Formula	System	Theory	Remark	¹⁷O quadrupolar coupling constant C_Q [MHz]
amorphous In-Ga mixed oxide with a molar In-to-Ga ratio of 2:1	O atom (bonded to 3 In and 1 Ga; 3.99 Å from the defect) at interstitial H (charge -1; as a hydroxyl; nearest metals In at 2.8 Å, In at 2.9 Å, Ga at 2.9 Å, In at 3.0 Å and In at 3.1 Å)	LAK on r2SCAN geometries	such values missed their lab check; a learned potential made the glass; metals trap two of the electrons, and in HSE06 such forms are almost never as stable as charge +1; includes a lasting rearrangement of the glass	2.98